Simulation summary

r²SCAN ΔSCF on r²SCAN+rVV10 geometries run on pristine C54 TiSi2(001), surface Ti atom (bonded to 5 Si, and to Cl of the adsorbate; 0.1 Å above the adsorbate-free surface's top heavy atom) beside adsorbed atomic Cl, coverage 0.64 per nm² (remark: its lab check passed, but had no case like this; the thin slab distorts; the surface is metastable, as it has a lower form; includes a rearrangement of the slab; a bond of the surface opens) finished: ΔE_B(Ti 2p3/2) relative to the substrate line = 0.79 eV, initial-state term of ΔE_B(Ti 2p3/2) relative to the substrate line = 1.13 eV, final-state term of ΔE_B(Ti 2p3/2) relative to the substrate peak = -0.34 eV
r²SCAN ΔSCF on r²SCAN+rVV10 geometries run on clean TiN(100) slab, surface Ti atom (bonded to 5 N, and to Br of the adsorbate; level with the adsorbate-free surface's top heavy atom) beside reacted HBr (split into Br (on Ti) and H (on Ti)), coverage 0.86 per nm² (remark: its lab check passed, but had no case like this; other products may be lower) finished: ΔE_B(Ti 2p3/2) relative to the substrate line = 0.47 eV, initial-state term of ΔE_B(Ti 2p3/2) relative to the substrate line = 0.57 eV, final-state term of ΔE_B(Ti 2p3/2) relative to the substrate peak = -0.10 eV